Computed values

| compound | space group | system | method | remark | result |
|---|---|---|---|---|---|
| SrCa2N2 (strontium calcium nitride) | P-3m1, trigonal | - | DFT-PBEsol | - | formation energy -0.75 eV per atom |
| BiScSb2S3Te3 | Pm, monoclinic | - | rev-vdW-DF2 | - | hole mass (harmonic mean over directions) 0.397 m_e; energy of mixing from Bi2Sb2S3Te3 and Sc2Sb2S3Te3 in the Pm structure -7.643 meV/atom |
| CsCl-type CoSi | Pm-3m, cubic | Mo_Co, 1 out of 16 | DFT-r2SCAN | - | substitution energy 0.51 eV |
| Mn5Si3-type Y5Si3 | - | Re_Si, 1 out of 12 | DFT-HSE06 | - | substitution energy 3.13 eV |
| Ta2Ge (tantalum germanide) | I4/mcm, tetragonal | (101) surface, 10.0 Å thick film | HISS | - | density of states within about 0.2 eV of the Fermi level 0.504 states/eV per atom |
| wolframite-type WMgO4 | - | Bi_W, 1 out of 8 | r2SCAN+D3(BJ) | doubtful: it includes the strain energy of another functional's geometry | substitution energy 8.39 eV |
| Ge2S3Se | Cm | Te substituting for Se, 1 in 6 | rVV10 | - | substitution energy 0.44 eV |
| CoPtNi2Ge2 (cobalt platinum nickel germanide) | P4mm, tetragonal | - | SOGGA | - | calculated band gap 0.00 eV |
| TiNbSi2As2 | P4mm | Mn substituting for Ti, 1 in 4 | OFR2 | - | density of states within about 0.4 eV of the Fermi level 0.324 states/eV per atom; spin polarisation near the Fermi level 7.54 %; net spin moment of the cell 1.679 μB; largest spin moment on one atom 2.207 μB |
| Ti7PtAg4 intermetallic | C2/m, monoclinic | - | PBEsol+DMFT | - | largest lasting moment of a d shell in the paramagnet 0.653 μB; largest instantaneous moment of a d shell 1.747 μB; mass enhancement of the quasiparticles 1.530 |
| SrLa2HfO6 (strontium lanthanum hafnium oxide) | R3, rhombohedral | V_La[0] (site 1 of 2), supercell size: 40 atoms | DFT-PBEsol | - | net spin moment of the cell 3 μB; largest spin moment on one atom 0.470 μB |
| YCo2Ge2 | P4/nmm | (100) surface, 8.0 Å film | DFT-r2SCAN | - | work function 4.13 eV |
| Al2GeSe | I-42d | (110) surface, 10.1 Å film | DFT-r2SCAN | - | surface energy 0.74 J/m² |
| Rh2Pt9Au intermetallic | P4/mmm, tetragonal | - | DFT-r2SCAN | - | density of states within about 0.4 eV of the Fermi level 1.460 states/eV per atom |
| AlIn2PAs2 | P1, triclinic | As_i[0], 24-atom cell, μ_i = μ_i(pure element) | MACE-MPA-0 (machine-learned potential) | - | formation energy 2.52 eV |
| La3RhIn3Sn2 intermetallic | P-62m, hexagonal | (10-10) surface, 6.6 Å thick film | r2SCAN+SOC | doubtful: it includes the strain energy of another functional's geometry | surface energy 0.82 J/m² |